Simulation summary

With r2SCAN with semicore states, we obtain for an O atom (bonded to 1 In, 1 Ga and 2 Zn at 1.85 to 2.41 Å) in amorphous InGaZnO4 (cooled at 270 K/ps) (defect-free, quenched sample 8) (remark: such values missed their lab check; a learned potential made the glass) a C_Q(¹⁷O) of -2.48 MHz.